Calculated properties

S6 Sn2 Zr1 (space group P-3m1) by LDA => m_e* 0.63 m₀
Mg7 Pb1 S6 Se2 (space group P3m1), at the lattice parameters of CdMg7S6Se2 by PBEsol => m_e* 1.25 m₀
Al1 Mg2 Nb1 O6 (space group Fm-3m) by revTPSS => m_e* 0.30 m₀
Ba3 Hf1 Mn2 O9 (space group P-3m1), sheared by +3% between the [0001] and [11-20] axes by r2SCAN (remark: doubtful) => m_e* 0.61 m₀
Ca3GeO5 (space group I4/mcm) by PBEsol => m_e* 0.42 m₀
Mg1 Pb3 S4 (space group P4/mmm), +1% biaxial strain parallel to (001) by r2SCAN => m_e* 0.18 m₀
Ba1 O8 Sr1 Zr3 (space group Cm) by HSE06 => m_e* 1.58 m₀
Bi1 I6 In1 Na2 (space group R3), +0.5% biaxial strain parallel to (0001) by GLLB-SC => m_e* 0.92 m₀
Al4 As3 Cd1 Sb1 Se1 (space group Pm) by PBEsol => m_e* 0.10 m₀
O8 P2 Rb1 V1 (space group C2/m) by M11-L (remark: doubtful) => m_e* 1.42 m₀
Cd4 Ge3 N8 Si1 (space group P-4) by LAK => m_e* 0.20 m₀
Si2H7NS (space group Cc), +1.5% biaxial strain in the (001) plane, other dimensions held by LDA => m_e* 0.57 m₀
Al4 Ga1 N1 P4 (space group Imm2), +2% [001] uniaxial strain, lateral dimensions fixed by TASK (remark: doubtful: the differences between the cells may be largely numerical noise or rounding) => m_e* 0.29 m₀
Al2 Ca1 Te4 (space group I422), +1% biaxial strain parallel to (110) by LMBJ => m_e* 0.33 m₀
Co1 S2 Zn1 (space group P-4m2) by r2SCAN+rVV10 (remark: doubtful) => m_e* 1.65 m₀
tialite (Al2TiO5) by LDA => m_e* 2.39 m₀
Mo1 O6 W1, two-dimensional (2D) nanosheet, isotropic in-plane strain of +0.8% by r2SCAN => m_e* 0.60 m₀
C5H6N2O5 (space group P-1), at 3 GPa by HSE06+D3(BJ) (remark: doubtful) => m_e* 3.95 m₀
C6H6In2F2O4 (space group P-1), at 1 GPa by HSE06+D3 => m_e* 0.90 m₀
LiNbO3-type ZnSnO3, +1.5% biaxial strain in (11-20), no Poisson relaxation by r2SCAN => m_e* 0.21 m₀
Ag1 Al1 Cd1 Te3 (space group Cm) by MS2 => m_e* 0.12 m₀
Br1 I6 K1 (space group R-3m) by PBEsol => m_e* 0.21 m₀
Ba2 Ca1 Sb2 (space group P-3m1) by HSE12 => m_e* 0.38 m₀
Cd1 Se7 Zn6 (space group R3m), -0.75% biaxial strain parallel to (0001) by HSE06 => m_e* 0.13 m₀
F6 Hg1 Li2 Mg1 (space group P4/mmm) by r2SCAN+D3(BJ) => m_e* 0.53 m₀
Bi2 Cu1 K4 Rb1 (space group R-3m) by rSCAN => m_e* 0.16 m₀
SiH8 (space group I-4m2), at 1 GPa by GLLB-SC (remark: doubtful) => m_e* 1.15 m₀
Li5 P1 Te1 (space group P4/mmm) by r2SCAN => m_e* 0.41 m₀
As1 Mg2 P7 (space group P1) by PBEsol (remark: doubtful: the gap is so narrow that the bands may be inverted) => m_e* 0.37 m₀
cinnabar-type HgSe (space group P3221), at 0.5 GPa by r2SCAN+D3(BJ) => m_e* 0.60 m₀; vs experimental value: HgSe (zinc blende, F-43m) at ambient pressure: electron mass = 0.03 m_e
B-Ta2O5 (space group C2/c) by r2SCAN => m_e* 1.98 m₀
6H-ZnS (space group P6_3mc) by SCAN => m_e* 0.19 m₀; vs experimental value: ZnS (phase not stated): electron mass = 0.27 m_e (300 K, zincblende and wurtzite not distinguished)